First-principles data

| Formula | Space group | System | Theory | Remark | Result |
|---|---|---|---|---|---|
| Ni3AuSn6 | C2/m | - | r2SCAN meta-GGA | - | length of lattice vector a 7.407 Å; lattice constant b 4.274 Å; lattice constant c 12.77 Å; mass density 9.083 g/cm3; average nearest-neighbour interatomic distance 2.650 Å; mean Sn–neighbor distance (4 nearest neighbors) 2.689 Å |
| Ca2 Mn1 O6 Sb1 | P21/m, #11 | Cd atom occupying a Mn lattice site (CdMn), on 1 of 4 sublattice sites | r2SCAN meta-GGA | not the ground state | length of lattice vector a 5.447 Å; lattice constant b 7.762 Å; lattice constant c 5.615 Å; doped-site bond distance d_avg, averaged over the 4 nearest neighbours 2.204 Å; atomic volume change ΔΩ/Ω_0 1.061 % |
| Cu2 Mg1 Y2 | P4/mbm, #127 | Lu atom occupying an Y lattice site (LuY), 12.5% Lu substitution | r2SCAN meta-GGA | - | length of lattice vector a 7.649 Å; lattice constant c 3.651 Å; doped-site bond distance d_avg, averaged over the 6 nearest neighbours 2.866 Å; atomic volume change ΔΩ/Ω_0 -0.877 % |
| Zr6VSb2 | P31m | In substituting for Sb, 1 in 6 | r2SCAN meta-GGA | - | length of lattice vector a 7.760 Å; lattice constant c 3.785 Å; doped-site bond distance d_avg, averaged over the 9 nearest neighbours 3.039 Å; atomic volume change ΔΩ/Ω_0 0.334 % |
| ilmenite-type zinc metasilicate | R-3, #148 | Sn atom occupying a Si lattice site (SnSi), 25% Sn substitution | HSE06 hybrid DFT | - | length of lattice vector a 4.898 Å; lattice constant c 13.87 Å; doped-site bond distance d_avg, averaged over the 6 nearest neighbours 2.013 Å; atomic volume change ΔΩ/Ω_0 7.022 % |
| 2H-barium nickelate | - | Sr atom occupying a Ba lattice site (SrBa), on 1 of 6 sublattice sites | r2SCAN meta-GGA | - | length of lattice vector a 5.608 Å; lattice constant c 4.774 Å; doped-site bond distance d_avg, averaged over the 12 nearest neighbours 2.870 Å; atomic volume change ΔΩ/Ω_0 -1.558 % |
| PtCu3Zn4 | Pmma | - | r2SCAN meta-GGA | - | length of lattice vector a 8.581 Å; lattice constant b 5.491 Å; lattice constant c 4.409 Å |
| ordered CdSe0.375Te0.625 | Cm, #8 | - | r2SCAN meta-GGA | - | length of lattice vector a 9.047 Å; lattice constant b 18.09 Å; lattice constant c 7.830 Å |